Simulation summary

At the CCSD(T)//ωB97X-D3(BJ) level, the gas-phase ion-pair dissociation e⁻ + GeH(SiH3) → Ge(SiH3)⁺ + H⁻ + e⁻ (remark: not checked against measurements) shows a thermochemical threshold energy at 0 K of 9.70 eV.
According to harmonic transition-state theory on r²SCAN+rVV10//rev-vdW-DF2, the reaction cyclo[CH(SiI2)CHCHCHCH]* → (Cp)* + SiI2* on Si-terminated NiSi2(111) (remark: the same calculation in rev-vdW-DF2 missed its lab check on barriers; a reactant or product has no intact minimum) has a log10 of the forward rate constant in s⁻¹ (200 °C) of -3.2, a log10 of the forward rate constant in s⁻¹ (300 °C) of -0.3 and a log10 of the forward rate constant in s⁻¹ (400 °C) of 1.8.
At the r²SCAN+rVV10 level, monoclinic HfO2, space group P21/c, doped with iron (12.5% of cation sites) and containing 3.12% compensating oxygen vacancies (fully relaxed Hf28Fe4O62 supercell, one special quasi-random structure) shows a monoclinic angle of 99.3 degrees, a volume per cation site of 34.03 Å³ and a net spin moment of the cell (from a start with parallel spins) of 20 μB.
At the r²SCAN+rVV10 level, polar orthorhombic (Pca21) Hf0.5Zr0.5O2 with Ti on 25% of the cation sites (stress-free, one quasi-random Hf12Zr12Ti8O64 cell) shows an effective coordination number of Ti of 5.9, a mean bond length of Ti of 2.008 Å, an effective coordination number of Hf of 6.7, a mean bond length of Hf of 2.120 Å, an effective coordination number of Zr of 6.6 and a mean bond length of Zr of 2.132 Å.
At the PBEsol level, AlRu (Pm-3m, no. 221) (fully relaxed (112)[-1-11] shear deformation) shows a true shear stress (at 1.4% shear strain) of 1.37 GPa, a true shear stress (at 3.5% shear strain) of 3.38 GPa, a true shear stress (at 7% shear strain) of 6.60 GPa, a true shear stress (at 10.5% shear strain) of 9.57 GPa, a true shear stress (at 14% shear strain) of 12.2 GPa and a true shear stress (at 17.5% shear strain) of 14.3 GPa.
According to PBEsol, wurtzite GaN with 8.33% Sb on the cation sublattice (fully relaxed Ga44Sb4N48 supercell, one special quasi-random structure) (remark: the same calculation in r2SCAN+rVV10 missed its lab check; the gap is narrow, which makes responses unsure) has an optical permittivity perpendicular to c of 6.80 and an optical permittivity along c of 7.16.
At the RPBE//r²SCAN+rVV10 level, the reaction C4H4N* + H2O → pyrrole + OH* at a full inhibitor layer of pyrrole (bound by pyrrole → C4H4N* + ½ H2; 4.0 per nm²) on Cu(111) (clean surface) (surface cell area 1.48 nm²) (remark: r2SCAN+rVV10 missed its lab check on layers' densities and losses; includes a rearrangement of the surface) shows an activation barrier (from the adsorbed state) of 0.12 eV.
According to PBEsol on r²SCAN+rVV10 geometries, a zero-bias junction of w-GaN(0001) with N-terminated NbN(111) on both sides (sharp-interface monodomain model, 8 cation planes, NbN (NaCl prototype, Fm-3m) strained to the film's in-plane cell) (remark: the same calculation in HSE06 missed its lab check; in GaN, electron barriers came out too high and hole barriers too low) has an electron barrier (interface that the polarization points away from) of 1.23 eV, an electron barrier (interface that the polarization points toward) of 0.89 eV, a hole barrier (interface that the polarization points away from) of 0.69 eV and a hole barrier (interface that the polarization points toward) of 1.04 eV.
According to PBE0-D3(BJ), gaseous La(triaz)3 (triaz: 1,3-diisopropyltriazenido) has a shortest La-N distance (centre to ligand) of 2.496 Å, a longest La-N distance (centre to ligand) of 2.524 Å, an intrinsic atomic orbital charge on the central La of 1.12 e and a Bader charge on the central La of 2.19 e.
At the LAK on r²SCAN geometries level, an O atom (bonded to 1 In, 1 Ga and 2 Zn; 3.17 Å from the defect) at interstitial H (charge +1; as a hydroxyl; nearest metals Ga at 2.5 Å, Zn at 2.6 Å, In at 2.7 Å, Zn at 2.8 Å and In at 3.0 Å) in amorphous oxide with a metal composition of In:Ga:Zn = 2:1:1 (remark: such values missed their lab check; a learned potential made the glass; includes a lasting rearrangement of the glass; the sign means little, as η is near 1) shows a quadrupole coupling C_Q of ¹⁷O of -2.89 MHz.
According to HISS, the point defect Pd_Si in Si (total magnetic moment 0 μB for q = +2 and 1 μB for q = +1) (remark: such values missed their lab check) has a relaxation energy (charge +2, from the geometry of charge +1) of 0.15 eV, a Huang Rhys factor (charge +2, from the geometry of charge +1) of 9.6, an effective phonon energy (charge +2, along the +2/+1 configuration coordinate) of 16 meV, a relaxation energy (charge +1, from the geometry of charge +2) of 0.16 eV, a Huang Rhys factor (charge +1, from the geometry of charge +2) of 9.7 and an effective phonon energy (charge +1, along the +2/+1 configuration coordinate) of 16 meV.
According to PBEsol, Co (P63/mmc, no. 194) (uniaxial tension along [2-1-10] superimposed on a constant hydrostatic tensile stress of 2 GPa, other stress components relaxed, stress and strain relative to the hydrostatic state) has a distance between the Co-Co neighbours that the load stretches most (at 0% tensile strain) of 2.464 Å, a distance between the Co-Co neighbours that the load stretches most (at 1% tensile strain) of 2.489 Å, a distance between the Co-Co neighbours that the load stretches most (at 2.5% tensile strain) of 2.526 Å, a distance between the Co-Co neighbours that the load stretches most (at 5% tensile strain) of 2.587 Å, a distance between the Co-Co neighbours that the load stretches most (at 6.2% tensile strain) of 2.618 Å and a distance between the Co-Co neighbours that the load stretches most (at 7.5% tensile strain) of 2.649 Å.
At the DD-PBE0 level, interstitial H in a non-crystalline In-Ga-Zn mixed oxide (In:Ga:Zn = 2:3:1 by moles of metal) (realization no. 4 of the 174-atom cell, electron chemical potential at the CBM, atomic reference ½H2) (remark: a learned potential made the glass; not checked against measurements) shows a formation energy at the most stable site (charge +1) of -0.69 eV and a formation energy at the most stable site (charge -1, counting only the hydride at -1) of 0.28 eV.
According to r²SCAN ΔSCF on r²SCAN+rVV10 geometries, a Si atom (bonded to 3 H and N, and to N of the surface) of intact adsorbed SiH3(NiPr2) on bare TiN(100) (coverage 0.86 per nm²) (remark: not checked against measurements) has a core-level Si 2p3/2 binding-energy shift (relative to Si bonded to 3 H and N in gaseous SiH3(NiPr2), after adding the adsorbate-free surface's work function) of -2.03 eV, an initial-state part of the Si 2p3/2 shift (relative to Si bonded to 3 H and N in gaseous SiH3(NiPr2), after adding the adsorbate-free surface's work function) of 0.54 eV and a final-state (screening) part of the Si 2p3/2 shift (relative to Si bonded to 3 H and N in gaseous SiH3(NiPr2), after adding the adsorbate-free surface's work function) of -2.57 eV.
At the RPBE//rev-vdW-DF2 level, the reaction Ir(EtCp)(chd)(g) + 9/4 (CH3)3CNH2(g) → Ir(s) + 79/8 C2H4(g) + 9/4 HCN(g) (chd: 1,3-cyclohexadiene) (remark: this method missed its lab check, putting depositions too far uphill) shows an electronic reaction energy of 7.80 eV, a reaction free energy with each gas at 1 bar (200 °C) of -0.28 eV, a reaction free energy with each gas at 1 bar (300 °C) of -1.77 eV and a reaction free energy with each gas at 1 bar (400 °C) of -3.24 eV.
At the RPBE on rescaled r²SCAN geometries level, the point defect F_i in AlSc (Pm-3m, no. 221) (at 1 bar F2, assuming no compound formation) (remark: not checked against measurements; beyond the dilute limit, so only a formal value) shows a log10 of the solubility in F atoms per host atom (100 °C) of 30.3, a log10 of the solubility in F atoms per host atom (400 °C) of 15.3 and a log10 of the solubility in F atoms per host atom (800 °C) of 8.4.
According to r²SCAN+rVV10, the band of the bend of SiH bonded to two Ge (mixed with the bend of H bonded to two Si; the lower in wavenumber of 2 such; one mode per cell) at the reacting site after the step Cl* + H* → HCl(g) (with both atoms from the first of two neighbouring top atoms that aren't dimerised (SiH-Cl and SiH-H); each site atom also has an outer H) on otherwise H-covered Ge(001)-2×1, with its top layer of Si (2.6 nm² surface cell) (remark: not checked against measurements; this method's intensities are noisy on Si and Ge, and weak ones by twofold or more; the product may have lower forms) has an infrared intensity (per cell, field normal to the surface) of 0.6 km/mol.
At the rev-vdW-DF2 level, the band of the O-H stretch of weakly hydrogen-bonded OH bonded to Si (the lower in wavenumber of 2 such; one mode per cell) at the reacting site before the step O-HfCl3* + NH3 → O-HfCl2(NH2)* + HCl (earlier: HfCl4 binds at O-H and loses Cl as HCl) on α-cristobalite SiO2(101) surface with 4.9 single silanol groups per nm² (1.6 nm² surface cell) (remark: such values missed their lab check in r2SCAN+rVV10) shows a harmonic wavenumber of 3487 cm-1.
According to scalar-relativistic Hartree-Fock, an isolated pair of neutral Hf and W atoms (lowest electronic state found, relative to the separate atoms) (remark: not checked against measurements; lacks spin-orbit coupling, which matters here) has an interaction energy (1.8 Å apart) of 6.208 eV, an interaction energy (2 Å apart) of 2.778 eV and an interaction energy (2.2 Å apart) of 1.395 eV.
At the r²SCAN + transition-state theory with a kT/h prefactor level, an O vacancy near the interface of amorphous HfO2 on amorphous InGa3Zn2O8 (1.4 Å into the amorphous InGa3Zn2O8 from interface 1, total charge +2, reaction: H in the O vacancy + H on a nearby anion → the vacancy + H2) (remark: one path at one site in one model; not checked against measurements) shows a log10 of the zero-point-corrected forward rate per second (at 125 °C) of 5.2, a log10 of the zero-point-corrected forward rate per second (at 400 °C) of 8.6, a log10 of the zero-point-corrected reverse rate per second (at 125 °C) of 4.4 and a log10 of the zero-point-corrected reverse rate per second (at 400 °C) of 8.1.
According to scalar-relativistic MP2, an isolated neutral Ir–Pt atom pair (energy: CM frame, scattering: classical, potential: repulsive part, state: lowest found) (remark: not checked against measurements; less sure, as one determinant describes the pair poorly; far from CCSD(T), as second order isn't enough) has a momentum-transfer cross section (at 100 eV) of 5.40 Å² and a momentum-transfer cross section (at 300 eV) of 3.70 Å².
At the harmonic transition-state theory on RPBE//rev-vdW-DF2 level, the reaction TiCpCl3* → TiCpCl2* + Cl* on Si-terminated C54-TiSi2(111) precovered with 18.4 Si per nm² (supercell area of 1.36 nm²) (remark: the surface itself rearranges; the layer rearranges into a lower form than its reference; an adsorbed state may be short-lived; the layer is metastable; only an estimate, as no saddle converged; may be too fast, as any rise to the separated fragments isn't counted; a reactant or product has no intact minimum) shows a log10 of the backward rate constant in s⁻¹ (300 °C, per site at unit coverages) of 2.2.
At the r2SCAN level, the point defect Hg_C in cubic diamond (C) (total magnetic moment 2 μB for q = 0 and 1 μB for q = -1) (remark: the spin is unsure; this method missed its lab check) shows a transition level above valence band (0/-1) of 2.34 eV and a transition level below conduction band (0/-1) of 2.02 eV.
At the r²SCAN+rVV10 level, the etch step (*Ge)2Si(OH)2 + H2O(g) → (*Ge)Si(OH)3 + *GeH (H2O breaking the Si-Ge back bond; once the site has reacted with 1 H2O) on (100) surface of Si0.5Ge0.5 in the 2×1 reconstruction with one H at each end of every dimer (at the Si atom initially bonded to two O (1.64, 1.65 Å) and two Ge (2.38, 2.39 Å), 2.38 Å bond cleaved, 1.22 nm² surface cell) (remark: its k-points omit Γ, so the gap may be too wide; one random arrangement of the alloy) shows a computed gap of the thin slab with its surface states (before the step) of 1.66 eV, a computed gap of the thin slab with its surface states (at the transition state) of 1.33 eV and a computed gap of the thin slab with its surface states (with the products adsorbed) of 1.75 eV.